Calculated properties

| compound | system | method | remark | energy measured from the phase-separated perovskites 0.5 SrTiO3 + 0.5 CaTiO3 [meV per formula unit] |
|---|---|---|---|---|
| (111) SrTiO3/CaTiO3 perovskite SL | 1 and 1 cation planes in turn, stress-free | r2SCAN+rVV10 | not checked against measurements | 73.2 |